Computed values

At the r2SCAN on PBEsol geometries level, randomly distributed Ni_Ta substitutional defects in Ta (space group Im-3m, no. 229) (3.0 per 100 lattice sites) shows a N(E_F) of 1.1 states/(eV atom).
At the DFT-PBEsol level, randomly distributed Ni_Al substitutional defects in Al (space group Fm-3m, no. 225) (2.9 per 100 lattice sites) shows a N(E_F) of 0.40 states/(eV atom).
According to LDA on PBEsol geometries, randomly placed interstitial B atoms in CuAl2 (space group I4/mcm) (11.9 per 100 lattice sites) (remark: the interstitials may not be on their most stable site) has a N(E_F) of 0.28 states/(eV atom).
At the RPBE on rescaled r2SCAN geometries level, an isolated [111] nanowire with a diameter of 0.94 nm, made of OsSi (space group Pm-3m, no. 221) (28 atoms per repeat, as Os14Si14) shows a N(E_F) of 0.941 states/(eV atom).